Calculated properties

SnTe in Fm-3m (on the lattice of GeTe) was studied in r2SCAN (remark: doubtful), where its density of states within about 0.2 eV of the Fermi level equals 0.089 states/eV per atom.